Computed values

When the W/o-Hf0.5Zr0.5O2/W stack in short circuit ((001)-oriented Pca2_1 film, (110)-oriented metal) (8 cation planes thick, ordered alloy, epitaxially strained bcc W, ideally abrupt interfaces, single polar domain, polarization with cubic fluorite as zero, directed toward the top, extra O atom between bottom-counted cation planes 1 and 2, one per 79 Å², neutral) is calculated with r2SCAN+rVV10 (remark: not checked against measurements), the distance from the added O to the nearest Zr (after relaxation) is 2.08 Å, the distance from the added O to the nearest O (after relaxation) is 2.23 Å and the distance from the added O to the nearest Hf (after relaxation) is 2.01 Å.